According to DFT (r2SCAN), an added Ag atom in MoC (P-6m2) (having taken the site of one C, which it pushed off) has a Bader charge on Ag of -0.28 e, a local magnetic moment on Ag of 0 μB, a relaxation volume ΔV_rel of 20.1 Å^3, a shortest Ag-C interatomic distance of 2.05 Å and a shortest Ag-Mo interatomic distance of 2.34 Å.
At the r2SCAN+rVV10 level, the reaction Si-O + HBr → Si-Br + H-O of one molecule with one Si-O bond in SiO2 glass of ordinary density modelled by the bond-switching method (at one 1.64 Å bond picked for a low transition state, with the attacked Si bonded to 4 O, and the leaving O to 2 Si at an angle of 113° to the bond) (remark: barely checked against measurements; the glass is a bond-switching model; probably about 0.2 eV too low, to judge by coupled cluster on molecules; the highest of 2 saddles) shows a barrier height ΔE‡ relative to the infinitely separated molecule and glass of 0.63 eV and an activation barrier ΔE‡ referenced to the molecule's most stable precursor state at the bond of 0.89 eV.
According to HISS, oxygen interstitial (O_i) in amorphous Ga-Zn oxide with Ga:Zn = 1:1 (at a site where it rests at charge 0 as a peroxide ion, with O bonded to Ga at 1.93 Å, Zn at 2.02 Å, and O bonded to Zn at 1.96 Å, Zn at 1.96 Å, Fermi level at the conduction band minimum, against ½O2) (remark: a learned potential made the glass; not checked against measurements, and a related check on crystals missed; a single hole may be bound too weakly; one site in one model; may include the glass's own relaxation) has a formation energy in charge state -1 of -0.22 eV.
According to DD-PBE0 on HSE06 geometries, the (Se_As–Va_Ga) defect complex in zincblende GaAs (charge -1, spin 1/2, about Cs symmetry, nucleus: As with 4 Ga at 2.45 to 2.47 Å, 4.15 Å from the atom with the most spin, mean of 2 alike) (remark: probably depends on the cell's size; the isotropic part lacks core polarization) has an A_iso(⁷⁵As) of 7.22 MHz and a ⁷⁵As anisotropic HFCC (A∥ − A_iso)/2 of 10.2 MHz.
According to DD-PBE0 on HSE06 geometries, the (C_Al–La_Al) defect complex in α-Al2O3 (charge 0, spin 1/2, about C1 symmetry, nucleus: O with 1 C at 1.42 Å and 3 Al at 1.90 to 2.11 Å, 1.42 Å from the atom with the most spin) has a ¹⁷O hyperfine coupling (Axx + Ayy + Azz)/3 of -37.0 MHz, a ¹⁷O dipolar hyperfine coupling T (A∥ = a_iso + 2T) of -10.8 MHz, a nuclear quadrupole coupling constant of ¹⁷O of -7.65 MHz and a net unpaired spin inside the atomic Voronoi polyhedron of 0.054 electrons.
According to HISS, an O vacancy with added H near the interface of orthorhombic Hf0.5Zr0.5O2(100) on amorphous SiO2 (1.8 Å into the orthorhombic Hf0.5Zr0.5O2 from interface 1) (remark: one site in one model; a metastable level in HSE06; the same calculation in HSE06 missed its lab check) has a defect charge transition energy (+1/0) above the valence band edge of orthorhombic Hf0.5Zr0.5O2 of 5.56 eV and a defect charge transition energy (0/-1) above the valence band edge of orthorhombic Hf0.5Zr0.5O2 of 5.42 eV.
According to DFT (PBEsol), layered hexagonal (held flat) Al0.67Sc0.33N with As on 8.33% of the anion sites (stress-free, one quasi-random Al32Sc16N44As4 cell) (remark: not checked against measurements) has an a of 3.508 Å and a lattice constant c of 4.374 Å.
At the DFT (PBEsol) level, the band of the skeletal bend at CH bonded to two C and Hf (mixed with the antisymmetric Hf-C stretch of CH bonded to two C and Hf; skeletal bend at C bonded to three C and Hf; the 3rd highest in wavenumber of 3 such; one mode per cell) at the reacting site after the step Si-H* + Hf(MeCp)2Me(OMe) → Si-Hf(MeCp)2(OMe)* + CH4 on dimerized Si(100) slab (2×1 reconstruction, one terminal H per dimer atom) (1.2 nm² cell) (remark: not checked against measurements; the product may have lower forms; rough, from few k-points) shows an in-plane IR intensity per cell (x + y) of 10 km/mol.
At the DFT (r2SCAN) level, the (Be_Ga–S_O) defect complex in monoclinic Ga2O3 (in its lowest form at each charge) (remark: not checked against measurements) shows a relaxation volume at charge +1, Fermi level at the top of the valence band of 1.5 Å^3, a relaxation volume at charge +1, Fermi level at the bottom of the conduction band of 8.7 Å^3, a change in formation energy per unit tensile biaxial strain in the (001) plane for charge state +1 with the Fermi level at the valence band maximum of 77 meV/% and a formation energy change per unit tensile strain under [100] uniaxial stress, q = +1, EF at the valence band maximum of 69 meV/%.
At the RPBE//r2SCAN+rVV10 level, the etch step (*Ge)2Ge(OH)2 + H2O(g) → (*Ge)Ge(OH)3 + *GeH (H2O breaking the Ge-Ge back bond; once the site has reacted with 1 H2O) on Ge(100)-(2×1), with one H on each dimer atom (1.28 nm² cell) (remark: r2SCAN+rVV10 missed its lab check on barriers) shows a ΔE‡ relative to the adsorbed reactants of 1.66 eV, a TS energy relative to isolated reactants of 1.44 eV and a reverse barrier of 0.75 eV.
According to hybrid DFT (HSE06), Al on C's site next to a vacancy of C in C (Fd-3m) (charge -1, spin 1, about D3d symmetry, nucleus: C with 4 C at 1.51 to 1.55 Å, 1.51 Å from the atom with the most spin, mean of 12 alike) has an isotropic ¹³C hyperfine coupling constant of -3.28 MHz, a ¹³C anisotropic hyperfine parameter b (A∥ = a + 2b) of 0.85 MHz, a net unpaired spin inside the atomic Voronoi polyhedron of 0.006 electrons, a s contribution to the site's PAW-sphere spin magnetisation of -0.001 electrons and an integrated p spin density inside the atomic PAW sphere of 0.003 electrons.
At the transition-state theory on HSE06-D3(BJ)//r2SCAN+rVV10 with a ωB97M-V cluster correction level, the etch step (*Ge)(*Si)GeCl2 + Cl(g) → (*Si)GeCl3 + *Ge• (Cl• breaking the Ge-Ge back bond; once the site has reacted with 1 Cl2) on Si0.5Ge0.5(100)(2×1) with one Cl per dimer atom (at a site where one Ge atom starts bonded to Cl at 2.18, Cl at 2.27, Si at 2.44, Ge at 2.53 Å, 1.22 nm² cell) (remark: r2SCAN+rVV10 missed its lab check on barriers; includes the strain of a crowded layer; one random arrangement of the alloy; semilocal DFT tends to lower or remove radicals' barriers; the saddle may be that of another motion; without the halogen atom's spin-orbit coupling) shows a log10(rate/s⁻¹) per free site, from the gas at 1 Torr and 600 °C of 4.7.
According to LAK ΔSCF on r2SCAN geometries, a Ga atom (neighbours O at 1.83, 1.85 and 1.96 Å; H at 1.59 Å; nearest metal Ga at 2.86 Å; 1.59 Å from the defect) at an O vacancy holding two H (charge +2; as one H on metal and a hydroxyl; the missing O was bonded to 1 In and 2 Ga; nearest metals Ga at 1.8 Å, In at 2.2 Å, Ga at 2.5 Å, Ga at 3.4 Å and Ga at 3.8 Å) in amorphous mixed oxide of indium, gallium and zinc in the atomic proportions 2:3:1 (remark: not checked against measurements; a learned potential made the glass; without the cell's charged background, about 0.2 eV higher per unit of positive charge) has a ΔEB(Ga 2p) with respect to the pristine-film Ga average of 0.52 eV.
According to ωB97X-D3(BJ), the transition-state structure of the silylation V(N(CH3)2)4 + SiH4 = V(N(CH3)2)3(SiH3) + HN(CH3)2 in the gas phase (doublet path) has a bond-breaking V···N distance of 2.02 Å, a V–N Mayer BO (bond being broken) of 0.59, a bond-breaking H···Si distance of 1.99 Å, a H–Si Mayer BO (bond being broken) of 0.63, a length of the developing vanadium–silicon bond of 3.93 Å and a forming-bond V-Si Mayer BO of 0.11.
According to r2SCAN+rVV10, a freestanding (100)-oriented nonpolar Pbcn Hf0.5Zr0.5O2 thin film with a thickness of 6 cation layers (indexed on a 4.9 × 5.7 × 5.2 Å cell, Hf and Zr in alternate planes, with 1 × (O replaced by NH) on each face per 30 Å² cell) (remark: not checked against measurements; it may have no barrier to the lower form; only metastable) has a cation layer 1–2 spacing change vs. bulk (layer 1 at surface, avg. of both sides) of -9.9 %, a cation layer 2–3 spacing change vs. bulk (layer 1 at surface, avg. of both sides) of 1.8 % and a cation layer 3–4 spacing change vs. bulk (layer 1 at surface, avg. of both sides) of -0.8 %.
At the r2SCAN + one-dimensional multiphonon theory with HSE06 coupling level, C on S's site in 2H-MoS2 (P63/mmc) (net spin 0 μB at charge 0 and 1 μB at charge -1) (remark: other routes probably dominate; such values missed their lab check badly, and real capture can be far faster) shows a direct NMP hole capture cross section, 300 K, charge state -1 of 1.2e-15 cm².
According to DFT (r2SCAN), a Ga atom (bonded to 4 O; 3.92 Å from the defect) at an O vacancy (charge +2; the missing O was bonded to 3 Ga; nearest metals Ga at 2.2 Å, Ga at 2.3 Å, Ga at 2.4 Å, Ga at 2.9 Å and Ga at 3.3 Å) in amorphous GaZnO_x (Ga/Zn = 5/1) (remark: not checked against measurements; a learned potential made the glass; without the cell's charged background, about 0.2 eV higher per unit of positive charge; with the core hole its sign may differ) has an initial-state Ga 1s core-level binding energy shift relative to the Ga average in the defect-free film of 0.85 eV and an initial-state gallium 1s core-electron binding energy minus that of the same atom without the defect of 0.37 eV.
According to LAK on r2SCAN geometries, a metal with a share of the trapped electrons at an O vacancy (charge 0) in amorphous-phase In2O3 (remark: such values missed their lab check, which had only other elements; a learned potential made the glass; most sites may ionize in a larger cell; some sites aren't minima in HSE06; some sites include a lasting rearrangement of the glass) has a site-averaged magnitude of C_Q for ¹¹⁵In coordinated to 5 O (11 sites) of 168 MHz.
At the RPBE level, CdTe (F-43m) (in shear on (001) along [110], other stresses relaxed) shows a shear stress based on instantaneous area at a shear strain γ of 1.4% of 0.25 GPa, a shear stress based on instantaneous area at a shear strain γ of 3.5% of 0.62 GPa, a shear stress based on instantaneous area at a shear strain γ of 7% of 1.22 GPa, a shear stress based on instantaneous area at a shear strain γ of 10.5% of 1.79 GPa, a shear stress based on instantaneous area at a shear strain γ of 14% of 2.32 GPa and a shear stress based on instantaneous area at a shear strain γ of 17.5% of 2.79 GPa.
According to CCSD(T)//ωB97X-D3(BJ), the gas-phase dissociative ionization e⁻ + Mg(NMe2)2 → Mg(NMe2) + NMe2⁺ (rearranged) + 2 e⁻ (remark: not checked against measurements) has a 0 K thermochemical limit for the reaction of 8.69 eV.
According to ωB97M-V/SMD//B3LYP-D4, the second intermediate in the aqueous oxidation of the Si-Si bond of Si(OH)3-SiH2PH2 (a cluster model of phosphorus-doped silicon) by H2O2 (3 further explicit waters, etchant at 1 mol/L, multistep oxidation; at this point: adduct) has a Si–Si(leaving group) Wiberg bond index of 0.86, a q_IAO(central Si) of 1.49 e and an IAO charge q(Si) of the leaving atom of 0.30 e.
According to hybrid DFT (HSE06), a •N=Si2 center near the Si3N4 interface with polar Al0.25Ga0.75N surfaces (2.8 Å into the amorphous Si3N4 from interface 1, the metal face, (0001), of Al0.25Ga0.75N against Si3N4) (remark: one site in one model; this method missed its lab check) has a defect transition level (0/-1) above EV of Al0.25Ga0.75N of 1.48 eV.
At the r2SCAN + a Boltzmann size-effect model level, Ca2Pt2Cd (Immm) ((110) top surface, current in that plane and perpendicular to [1-11], single crystal with fully diffuse surfaces) (remark: not checked against measurements; its bulk resistivity comes from a calculation that missed its lab check) shows a thin-film resistivity at 295 K and 5 nm thickness of 29.4 μΩ-cm, a thin-film resistivity at 295 K and 10 nm thickness of 20.5 μΩ-cm and a thin-film resistivity at 295 K and 20 nm thickness of 15.8 μΩ-cm.
According to r2SCAN+rVV10, the etch step (*N)2SiF2 + HF(g) + H2O(g) → (*N)SiF3 + *NH + H2O(g) (HF breaking the Si-N back bond, with H2O as the proton's relay; once the site has reacted with 1 HF; the site also has a dative bond to *NH2) on β-phase Si3N4 (0001) surface functionalized with fluorine at 6.0 atoms/nm² and NH at 6.0 groups/nm² (1.50 nm² cell) (remark: so low a frequency is only rough) has a lower bound on the wavenumber of the unstable (imaginary) mode at the TS of 174 cm-1.